crystal  symmetry  case  method  remark  ΔE_f [eV]  measured
CdZn3O4  P3m1  neutral O vacancy (site 1 of 4), 32-atom cell, from the pure elements  SevenNet-l3i5+D3(BJ) (machine-learned potential)  -  4.2  -
RuCuAl4  I422  neutral Ru vacancy, 24-atom cell, from the pure elements  GGA-PBEsol  -  2.2  -
fcc Ti  -  neutral monovacancy (V_{Ti}), vs. pure elements, 27 atoms/cell  PET-OMAD-S (machine-learned potential)  -  1.6  Ti (P63/mmc): vacancy formation energy 1.27 eV
trigonal ZrTiS4  P-3m1  neutral Zr on the Ti site (Zr_{Ti}), vs. pure elements, 24 atoms/cell  optB86b-vdW  doubtful: it includes the strain energy of another functional's geometry  -0.7  -
rhombohedral HfZrCN  R3m  neutral vacancy on the Zr sublattice (V_{Zr}), vs. pure elements, 28 atoms/cell  PET-OMat-S (machine-learned potential)  -  5.0  -
6H-SiC  P63mc  neutral C-on-Si antisite (site 3 of 3), 48-atom cell, C-rich  r²SCAN  doubtful: it includes the strain energy of another functional's geometry  3.4  -
Mg2ZnO3  P2/m  neutral O vacancy (site 3 of 4), 24-atom cell, from the pure elements  SevenNet-l3i5 (machine-learned potential)  -  5.6  -
orthorhombic MgZn3F8  Immm  neutral vacancy on the F sublattice (V_{F}) (site 1 of 3), vs. pure elements, 36 atoms/cell  r²SCAN+D4  doubtful: it includes the strain energy of another functional's geometry  6.2  -
tetragonal InGa3As4  P-4m2  neutral Ga on the As site (Ga_{As}) (next to 2 Ga and 2 In), vs. pure elements, 32 atoms/cell  LDA  -  1.6  -
CdZnSe2  P-4m2  neutral Cd vacancy, 32-atom cell, from the pure elements  LDA  -  3.0  -
orthorhombic ZrNbW2N4  Pmm2  neutral H at an interstitial site (H_{i}), vs. pure elements, 32 atoms/cell  PET-OMat-S (machine-learned potential)  -  1.4  -
rhombohedral TaNbCN  R3m  neutral vacancy on the C sublattice (V_{C}), vs. pure elements, 28 atoms/cell  MACE-MPA-0 (machine-learned potential)  -  0.7  -
α-CdP2  -  neutral vacancy on the P sublattice (V_{P}) (site 1 of 2), Cd-rich case, periodic cell with 24 atoms  r²SCAN  -  2.0  -
tetragonal MgAg6Zn  P4/mmm  neutral vacancy on the Ag sublattice (V_{Ag}) (next to 8 Ag and 4 Zn), vs. pure elements, 32 atoms/cell  GGA-PBEsol  -  0.8  -
trigonal TiSnTaS6  P3m1  neutral vacancy on the Ti sublattice (V_{Ti}), vs. pure elements, 36 atoms/cell  SevenNet-0 (machine-learned potential)  doubtful: it includes the strain energy of another functional's geometry  6.5  -
sillimanite (Al2SiO5)  Pnma  neutral O vacancy (next to 3 Al), 32-atom cell, from the pure elements  SevenNet-l3i5 (machine-learned potential)  -  7.3  -
MnFeNi  P3m1  neutral Ni vacancy, 27-atom cell, from the pure elements  GGA-PBEsol  doubtful  2.1  -
trigonal Ca3Ag3P2As  P3  neutral interstitial Ag (Ag_{i}), vs. pure elements, 27 atoms/cell  rSCAN  doubtful: it includes the strain energy of another functional's geometry  4.2  -
tetragonal CaMnSi  P4/nmm  neutral vacancy on the Ca sublattice (V_{Ca}), vs. pure elements, 24 atoms/cell  SevenNet-0 (machine-learned potential)  -  1.7  -
M'-YTaO4  P2/c  neutral vacancy on the O sublattice (V_{O}) (3-fold site), vs. pure elements, 24 atoms/cell  GGA-PBEsol  -  6.7  -
AlBAsSb  R3m  neutral H interstitial, 28-atom cell, from the pure elements  r²SCAN  doubtful: it includes the strain energy of another functional's geometry  0.8  -
t-HfO2  -  neutral vacancy on the O sublattice (V_{O}), Hf-rich case, periodic cell with 24 atoms  PW91  doubtful: it includes the strain energy of another functional's geometry  0.8  -
Sb2Te3  -  neutral vacancy on the Te sublattice (V_{Te}) (3-fold site) in a sheet, 45-atom supercell at -2% equibiaxial in-plane strain, antimony-rich environment  r²SCAN  doubtful: it includes the strain energy of another functional's geometry  1.3  -
ScTaPt2Ga2  Pmc21  neutral Ga-on-Sc antisite, 24-atom cell, from the pure elements  r²SCAN  -  2.9  -
tetragonal Ti8N5  P-4m2  neutral C at an interstitial site (C_{i}), Ti-rich case, periodic cell with 26 atoms  PET-MAD-S 1.6 (machine-learned potential)  -  -2.5  -
Ti3CN2  C2/m  neutral C vacancy, 30-atom cell, from the pure elements  GGA-PBE  doubtful: it includes the strain energy of another functional's geometry  0.8  -
rhombohedral Sb  R-3m  neutral O at an interstitial site (O_{i}), vs. pure elements, 32 atoms/cell  PBE+D4  doubtful: it includes the strain energy of another functional's geometry  -0.8  -
tetragonal In3GaAl2Sb6  P-4m2  neutral vacancy on the Al sublattice (V_{Al}), vs. pure elements, 24 atoms/cell  SevenNet-l3i5 (machine-learned potential)  -  1.3  -
rhombohedral K2O6BrCl  R3m  neutral vacancy on the K sublattice (V_{K}) (site 1 of 2), vs. pure elements, 70 atoms/cell  PET-OMat-S (machine-learned potential)  doubtful: it relaxed to a cell whose proportions differ from the given one's by over 8%  4.0  -
monoclinic Ga5P2As3  Cm  neutral vacancy on the As sublattice (V_{As}) (site 1 of 2), vs. pure elements, 30 atoms/cell  MACE-MPA-0 (machine-learned potential)  -  2.7  -
rhombohedral Pb2SSe  R-3m  neutral vacancy on the S sublattice (V_{S}), biaxial ε_∥ = +1.5% in (0001) ({111} in cubic indices), 28 atoms/cell, μ_i from the pure elements  PW91  doubtful: it includes the strain energy of another functional's geometry  1.9  -
D023 ZrAl3  I4/mmm  neutral Zr-on-Al antisite (site 1 of 3), 40-atom cell, Al-rich  r²SCAN  -  4.1  -